Simulation summary

Compound	Space group	Case	Method	Remark	Result	experiment
Mn₅Ga₆	Immm	(010) surface, 9.2 Å slab	r2SCAN	-	work function 4.2 eV	-
Ni₇PdSe₈	P3̄m1	-	PBEsol	-	formation enthalpy -0.3 eV atom⁻¹	-
HfTa₂Nb₂C₅	R3̄m	neutral vacant Nb site (Va_Nb), 40-atom host supercell	PBEsol	-	near-Fermi-level density of states (DOS, window half-width ≈ 0.4 eV) 0.294 states/eV per atom	-
SrYO	P-1	neutral O vacancy (site 1 of 2), 36-atom cell	r2SCAN	-	mean radial shift ⟨Δr⟩ of the defect's first neighbours (negative if inward) 0.042 Å; maximum host-atom displacement 0.055 Å	-
Fe₃Co	P4/nmm	(100) surface, 4.2 Å slab	r2SCAN	-	average nearest-neighbor distance ⟨dNN⟩ 2.419 Å; slab thickness between the outermost nuclei 2.779 Å; shortest nearest-neighbor distance 2.381 Å	-
titanium monosulfide	I4₁md	(100) surface, 11.2 Å slab	SevenNet-0 (machine-learned potential)	-	specific surface energy 1.1 J m⁻²	-
CaNiIn₂	Cmcm	(001) surface, 11.3 Å slab	HSEsol	doubtful: it includes the strain energy of another functional's geometry	specific surface energy 1.3 J m⁻²	-
ZrPtAl	P6̄2c	-	HSE03	-	near-Fermi-level density of states (DOS, window half-width ≈ 0.4 eV) 0.338 states/eV per atom	-
ordered Ge₃Sn₀.₅Si₁.₅C₃	Pm	-	PET-OMat-S+D3(BJ) (machine-learned potential)	-	G_VRH 100.2 GPa; isotropic Young's modulus in the Voigt–Reuss–Hill (VRH) scheme 242.5 GPa; highest phonon frequency at q = 0 for the cell used in the calculation 756.0 1/cm; excess enthalpy over a mechanical mixture of Fmm2 Ge₃Si₂C₃ and Fmm2 Ge₃Sn₂C₃ 8.523 meV per atom; Poisson's ratio (Voigt–Reuss–Hill average) 0.210; empirically predicted hardness HV 15.13 GPa	-
Ca₂Pt₄ZnSn₃	P4̄m2	neutral vacant Sn site (Va_Sn) (4-fold site), 30-site supercell, all Δμ = 0 relative to the elemental phases	HSE06	doubtful: it includes the strain energy of another functional's geometry	defect formation enthalpy ΔHf 2.2 eV	-
PdWP2	P63/mmc	As substituting for P, 1 in 16	r²SCAN+SOC	-	energy of substitution 0.6 eV	-
Sr₂UCu₂S₅	C2/m	(010) surface, 7.8 Å slab	PBEsol	doubtful: the gap is so narrow that the bands may be crossed or inverted	computed VBM–CBM gap 0.1 eV	-
Zr₂PdNiCu₂Ga₂	P4̄m2	neutral vacant Zr site (Va_Zr), 32-site supercell, all Δμ = 0 relative to the elemental phases	HSE06	doubtful: it includes the strain energy of another functional's geometry	defect formation enthalpy ΔHf 1.0 eV	-
antifluorite magnesium silicide	-	-	HSE06	-	computed maximum gap around the Fermi energy 0.579 eV; computed energy gap between occupied and unoccupied states 0.579 eV	band gap 0.78 eV (anti-fluorite)
BaYMn₄P₄	P4/mmm	substitutional Sb impurity at the P site (Sb_P) (4-fold site), substituted fraction x = 1/16	r²SCAN+rVV10	-	energy of substitution 1.6 eV	-
LiSb3O4Cl2	Amm2	(110) surface, 7.5 Å film	TM	-	computed VBM–CBM gap 2.8 eV	-
Sr2ZrSnO6	C2/m	neutral Zr-on-Sr antisite, 30-atom cell, from the pure elements	TM	doubtful: it includes the strain energy of another functional's geometry	defect formation enthalpy ΔHf 2.4 eV	-
BeHg3S4	P-43m	-	SevenNet-0 (machine-learned potential)	-	Poisson's ratio (Voigt–Reuss–Hill average) 0.331; longitudinal sound speed in the polycrystalline material 3.493 km s⁻¹; polycrystalline transverse sound velocity 1.758 km s⁻¹; Debye temperature (elastic) 205.9 K	-
Y4Rh	I-42d	Pd substituting for Rh, 1 in 6	HISS	doubtful: the cells may be in different spin or electronic states, so their differences needn't come from the stated change	spin polarization P close to the Fermi level 4.17 %; total spin moment per cell 2.095 μB	-
Ba₃Sr₂In₄	P3̄m1	-	PBEsol	-	lowest optical phonon frequency at Γ (imaginary shown as negative) 36.85 1/cm	-
ordered Hf₀.₅Ti₀.₅NbO₄	Cmm2	-	MACE-MPA-0 (machine-learned potential)	-	formation enthalpy -3.0 eV atom⁻¹	-
Ag₆AsPO₈	R3	-	LDA	-	hole eff. mass (directional harmonic avg.) 1.970 m_e	-
Ti₂WSi₂	P4/mbm	(101) surface, 10.6 Å slab	LDA	-	near-Fermi-level density of states (DOS, window half-width ≈ 0.2 eV) 0.580 states/eV per atom	-
ordered Ga₀.₅Al₀.₅P₀.₅As₀.₅	Pmm2	substitutional Hg impurity at the Al site (Hg_Al), substituted fraction x = 1/8	PET-MAD-S 1.6 (machine-learned potential)	-	energy of substitution 2.0 eV	-